DFT results

[r2SCAN] CsCl-type NiAl(110) / about 10 Å of melt-quenched TaN / CsCl-type NiAl(110) junction, best of 3 small samples by total energy, bottom/middle/top order, close-packed rows ∥ close-packed rows (remark: a learned potential made the glass): mean Bader charge of the interlayer's Ta atoms = 1.70 e, mean Bader charge of the interlayer's N atoms = -1.71 e